WC predicts that MgZn$_{3}$S$_{2}$Te$_{2}$ (Pm, No. 6) has an effective mass of electrons of 0.14 m_0.
HSE06 gives ordered In$_{0.125}$Ga$_{0.875}$P (R3m, No. 160) a unit cell dimension a of 3.901 Å and a unit-cell edge length c of 76.63 Å.
PBEsol gives a substitutional Ti impurity at the Ag site ($\mathrm{Ti_{Ag}}$) in orthorhombic AgCNS (Pnnm, No. 58) (1 in 8) (remark: doubtful) a net magnetic moment of the simulation cell (spin only) of 2.981 Bohr magnetons.
PBEsol predicts that a substitutional Ni impurity at the Al site ($\mathrm{Ni_{Al}}$) in aluminum arsenide (1 in 16) (remark: doubtful) has a substitution energy E$_{sub}$ of 2.3 eV.